{"compound": "Ti at the Σ27(115)[1-10] STGB in fcc Cu", "system": "solute at its minimum-energy site, area per solute 1.00 nm²", "method": "r2SCAN", "closest Ti-Cu separation at the solute atom [angstrom]": 2.55, "Bader charge of the Ti solute [e]": 1.41, "Voronoi atomic volume of segregated Ti [Å³]": 13.2}